Calculated properties

formula & space group & system & theory & remark & result \\
\hline
the reaction CH3OH* → CH3* + OH* on Ru(10-11) & - & - & optB88-vdW//rev-vdW-DF2 & the same calculation in rev-vdW-DF2 missed its lab check & activation barrier from the adsorbed reactant 1.38 eV; energy of the transition state relative to the gas-phase reactant 0.52 eV \\
CuP$_{10}$ & P-1 & - & r²SCAN+rVV10//rev-vdW-DF2 & not checked against measurements & harmonic free energy of formation at 200 °C (from solid Cu and black phosphorus) -0.067 eV/atom; harmonic free energy of formation at 300 °C (from solid Cu and black phosphorus) -0.066 eV/atom; harmonic free energy of formation at 400 °C (from solid Cu and black phosphorus) -0.065 eV/atom \\
hcp Zn & - & - & r²SCAN + spin-orbit coupling & not checked against measurements & product ρλ of resistivity and mean free path (constant mean free path, along a) 10.4 ×10⁻¹⁶ Ω m²; product ρλ of resistivity and mean free path (constant mean free path, along c) 7.97 ×10⁻¹⁶ Ω m²; product ρλ of resistivity and mean free path (constant mean free path, averaged over directions) 9.44 ×10⁻¹⁶ Ω m² \\
MoI$_2$* dissociation to MoI* + I* at the (110) surface of molybdenum & - & - & rev-vdW-DF2 & - & Mo-I distance in the transition state (breaking bond) 3.89 Å; magnitude of the transition state's imaginary frequency (rigid slab) 41 cm-1; net Bader charge on the adsorbate in the transition state -0.76 e; zero-point correction to the forward barrier 0.00 eV \\
a-InGaZnO$_4$ (cooling rate 270 K/ps) & - & O atom (bonded to 1 In and 3 Zn; 3.24 Å from the defect) at an O vacancy (charge 0; the missing O was bonded to 2 Ga and 1 Zn; nearest metals Zn at 1.6 Å, Ga at 1.8 Å, Ga at 1.8 Å, Zn at 3.2 Å and In at 3.4 Å) & r2SCAN & not checked against measurements; a learned potential made the glass; with the core hole its sign may differ & initial-state O 1s binding-energy shift (relative to its element's mean in the defect-free film) 0.38 eV; initial-state O 1s binding-energy shift (relative to the same atom without the defect) 0.06 eV \\
an isolated pair of neutral Ne and Ba atoms & - & lowest electronic state found, relative to the separate atoms & scalar-relativistic MP2 & not checked against measurements & interaction energy (2 Å apart) 2.415 eV; interaction energy (2.2 Å apart) 1.186 eV; interaction energy (2.4 Å apart) 0.626 eV; interaction energy (2.6 Å apart) 0.372 eV; interaction energy (2.8 Å apart) 0.248 eV; interaction energy (3 Å apart) 0.178 eV \\
reaction Rh(cod)(Cp)* → Rh(cod)* + (Cp)* on Rh(111) precovered with 10.2 H per nm² & - & 1.57 nm² cell, cod: 1,5-cyclooctadiene & harmonic transition-state theory on RPBE//rev-vdW-DF2 & the saddle is mainly another motion than the bond's breaking; may be too fast, as any rise to the separated fragments isn't counted; the reactant is unbound in this method, so this means little & log10 of the forward rate constant in s⁻¹ (200 °C) 4.5; log10 of the forward rate constant in s⁻¹ (300 °C) 5.9; log10 of the forward rate constant in s⁻¹ (400 °C) 6.9 \\
the gas-phase dissociative ionization e⁻ + SeCl(SMe) → SeCl⁺ + SMe + 2 e⁻ & - & - & PBE0-D3(BJ)//ωB97X-D3(BJ) & not checked against measurements & thermochemical threshold energy at 0 K 11.75 eV \\